Simulation summary

r2SCAN+rVV10 predicts that C<sub>14</sub>H<sub>18</sub>Cl<sub>2</sub>N<sub>6</sub>O<sub>6</sub>Pd (P-1) has an electron density of states mass of 8.0 m_e, an effective density of conduction states at 300 K of 5.7e+20 per cm³, a distance to the next conduction band of 0.03 eV, a hole mass of 23 m_e, a hole density of states mass of 12 m_e and an effective density of valence states at 300 K of 1.1e+21 per cm³.
HSE06 gives Na<sub>3</sub>I<sub>2</sub>Cl (Immm) a computed least direct gap of 4.67 eV, a computed band gap with spin-orbit coupling of 4.45 eV and a computed least direct gap with spin-orbit coupling of 4.45 eV.
r2SCAN+rVV10 gives NbV3Se2S6 (Pmm2) a net moment of 0.00 μB/atom.
r2SCAN gives Zr<sub>3</sub>Rh<sub>2</sub>Pd (P4/mmm) a wavelength (dip in reflectance) of 460 nm and a reflectance (dip in reflectance) of 30 %.
r2SCAN predicts that Sc2MnSi (Amm2) has a mean interband ε2 from 800 to 2500 nm of 24.
r2SCAN predicts that Ag<sub>2</sub>Hg<sub>2</sub>Te<sub>3</sub>O<sub>12</sub> (P2<sub>1</sub>/c) has an elastic constant (C44) of 12.4 GPa, an elastic constant (C55) of 34.6 GPa, an elastic constant (C66) of 38.4 GPa, an elastic constant (C15) of 15.2 GPa, an elastic constant (C25) of 18.0 GPa and an elastic constant (C35) of 8.8 GPa.
r2SCAN predicts that Ca2InVO6 (P21/c) has an elastic constant (C44) of 97.7 GPa, an elastic constant (C55) of 79.8 GPa, an elastic constant (C66) of 85.7 GPa, an elastic constant (C15) of -0.1 GPa, an elastic constant (C25) of -11.3 GPa and an elastic constant (C35) of 16.3 GPa.
r2SCAN+rVV10 gives Sr2GaAsTe5 (Cmc21) a nearest neighbours (Ga–Te) of 2.59 Å, a nearest neighbours (As–Te) of 2.68 Å and a nearest neighbours (Sr–Te) of 3.32 Å.
r2SCAN+U gives Cu<sub>3</sub>TiO<sub>4</sub> (P2/m) an energy of formation of -1.60 eV/atom.
r2SCAN predicts that Zr2Ti4Co3N3 (C2/c) has a states at the Fermi level per eV per atom of its element (Zr 4d) of 0.56, a states at the Fermi level per eV per atom of its element (Ti 3d) of 0.53, a states at the Fermi level per eV per atom of its element (Co 3d) of 0.58 and a states at the Fermi level per eV per atom of its element (N 2p) of 0.064.
r2SCAN predicts that cadmium orthostannate (Pbam) has a field gradient Vzz (Cd) of -5.94 ×10²¹ V/m², a field gradient's asymmetry (Cd) of 0.39, a field gradient Vzz (Sn) of 9.23 ×10²¹ V/m² and a field gradient's asymmetry (Sn) of 0.84.
r2SCAN predicts that BaPd4Ga4 (I4/m) has a permittivity at 633 nm (ε1) of -8.7 and a permittivity at 633 nm (ε2) of 15.
r2SCAN predicts that barium fluoroberyllate (Pnma) has an electrons per atom (filled shells, Ba 5p) of 5.9, a band centre from the valence band top (filled shells, Ba 5p) of -8.10 eV, an electrons per atom (filled shells, F 2p) of 5.7 and a band centre from the valence band top (filled shells, F 2p) of -1.27 eV.
r2SCAN+rVV10 predicts that NaTlAc<sub>2</sub>Te<sub>4</sub> (P2/m) has a mean Bader charge (Na) of 0.87 e, a mean Bader charge (Tl) of 0.46 e, a mean Bader charge (Ac) of 1.91 e and a mean Bader charge (Te) of -1.28 e.
r2SCAN gives TiNiAs (P-62m) a states at the Fermi level of 0.17 per eV per atom.
r2SCAN gives CaIrPdGa<sub>2</sub> (P4/nmm) an interband ε2 (3 eV) of 9.5 and an interband ε2 (5 eV) of 4.6.
r2SCAN+rVV10 predicts that C<sub>14</sub>H<sub>12</sub>ClCuN<sub>2</sub>O<sub>4</sub> (C2/c) has a volume of 9.7 Å³/atom.
r2SCAN predicts that Sc<sub>7</sub>Sn<sub>3</sub>N<sub>2</sub> (I4/mmm) has a wavelength (dip in reflectance) of 430 nm and a reflectance (dip in reflectance) of 37 %.
HSE06 predicts that CdCl2-type cobalt dichloride has a sizes of the largest moments within atomic spheres (Co) of 2.68 μB and a sizes of the largest moments within atomic spheres (Cl) of 0.11 μB. When it is measured, the ordered moment is 3.15 μB (for Co, 4.2 K).
r2SCAN with spin–orbit coupling predicts that Pb<sub>2</sub>PdF<sub>6</sub> (Cmce) has a valence spin splitting of 0.00 meV, a valence spin splitting coefficient α of 0.00 eV Å, a conduction spin splitting of 0.00 meV and a conduction spin splitting coefficient α of 0.00 eV Å.
r2SCAN+rVV10 gives KBe<sub>2</sub>ScCl<sub>8</sub> (R-3) a distance to the next valence band of 0.19 eV.
r2SCAN gives Er3CuSiS7 (P63) a hole mass (in the ab plane) of 1.0 m_e and a hole mass (along c) of 3.8 m_e.
r2SCAN gives Ti<sub>3</sub>Ga<sub>2</sub>N (P4<sub>1</sub>32) an energy of formation of -1.01 eV/atom.
r2SCAN gives PbCd(SeO4)2 (R-3) an electrons per atom (filled shells, Pb 6s) of 2.0, a band centre from the valence band top (filled shells, Pb 6s) of -5.19 eV, an electrons per atom (filled shells, Pb 6p) of 0.8, a band centre from the valence band top (filled shells, Pb 6p) of -2.55 eV, an electrons per atom (filled shells, Cd 4d) of 9.9 and a band centre from the valence band top (filled shells, Cd 4d) of -5.56 eV.
r2SCAN gives Sc<sub>8</sub>RhSn<sub>2</sub> (Immm) a nearest neighbours (Sc–Rh) of 2.57 Å, a nearest neighbours (Sc–Sn) of 3.10 Å and a nearest neighbours (Sc–Sc) of 3.14 Å.
r2SCAN predicts that TlCoNpS<sub>3</sub> (Cmcm) has an electron density of states mass of 7.2 m_e, an effective density of conduction states at 300 K of 4.8e+20 per cm³, a distance to the next conduction band of its spin of 0.00 eV, a hole mass of 4.0 m_e, a hole density of states mass of 5.3 m_e and an effective density of valence states at 300 K of 3.1e+20 per cm³.
r2SCAN+rVV10 predicts that LaRuSb<sub>2</sub> (P4/nmm) has an interband ε2 (0.5 eV) of 66, an interband ε2 (0.75 eV) of 48, an interband ε2 (1 eV) of 35, an interband ε2 (1.25 eV) of 24, an interband ε2 (1.5 eV) of 19 and an interband ε2 (2 eV) of 12.
r2SCAN predicts that LaY<sub>2</sub>Ru (Cmcm) has a resistivity times mean free path along worst axis of 27.8 ×10⁻¹⁶ Ω m² and a spin polarisation of current of 5 %.
r2SCAN gives Ni3Pt (Cmmm) a site moments (Pt) of 0.34 μB.
r2SCAN gives monoclinic LaCu<sub>6</sub> a colour CIELAB (L*) of 81, a colour CIELAB (a*) of 1, a colour CIELAB (b*) of 4 and a colour CIELAB (C*) of 4.
r2SCAN+U shifted to the HSE06 gap gives K<sub>3</sub>CaCr<sub>2</sub>O<sub>8</sub>H (C2/m) a computed onset above band gap of 0.04 eV, an onset of direct absorption at 10 per μm of 4.33 eV, a direct absorption at 589 nm of 0.00 per μm and an efficiency of an ideal solar cell 0.5 μm thick by direct absorption of 6.0 %.
r2SCAN predicts that LuMo<sub>6</sub>Se<sub>8</sub> Chevrel phase has a shear modulus of 37.4 GPa, a Young's modulus of 97.5 GPa, a Poisson ratio of 0.30, a density of 7.52 g/cm³, a hydrostatic bulk modulus of 77.7 GPa and a universal anisotropy index of 1.6.